DFT results

second intermediate species in Si–N bond rupture through attack of OH⁻ on Si(NH2)3-NH2 (a molecular model of silicon nitride) in aqueous medium, 4 further explicit waters, etchant at 1 mol/L, associative path; at this point: adduct | B3LYP-D4/C-PCM | interatomic distance r(Si-N) for the bond to the departing group: 2.055 Å | internuclear separation R(Si–O) of the new bond: 1.753 Å | ∠(new ligand–central atom–leaving group): 177 °
TS1 of Si(NHSiH3)F2-NHSiH3 + H2O (silicon nitride cluster model, Si–N cleavage, NH3-assisted, aq.), 3 further explicit waters, etchant at 1 mol/L, associative path; at this point: Si-O forms and H transfer | B3LYP-D4/C-PCM | interatomic distance r(Si-N) for the bond to the departing group: 1.697 Å | magnitude of the imaginary vibrational frequency: 42 cm⁻¹ | bond-forming Si–O distance: 2.625 Å | entering group–reaction centre–leaving group angle: 83 °
first saddle point on the pathway for aqueous-phase Si–N cleavage by HF in a Si(NH2)2(OH)–NHSiH3 cluster representing silicon nitride, no further explicit waters, etchant at 1 mol/L, associative path; at this point: Si-F forms | B3LYP-D4/C-PCM | interatomic distance r(Si-N) for the bond to the departing group: 1.719 Å | magnitude of the imaginary vibrational frequency: 182 cm⁻¹ | bond-forming Si–F distance: 2.394 Å | entering group–reaction centre–leaving group angle: 173 °
the first intermediate in the aqueous cleavage of the Si-N bond of Si(NHSiH3)2(NH2)-NH2 (a cluster model of silicon nitride) by H3PO4, 3 further explicit waters, etchant at 1 mol/L, associative path; at this point: adduct | B3LYP-D4/C-PCM | interatomic distance r(Si-N) for the bond to the departing group: 1.755 Å | internuclear separation R(Si–O) of the new bond: 1.820 Å | ∠(new ligand–central atom–leaving group): 93 °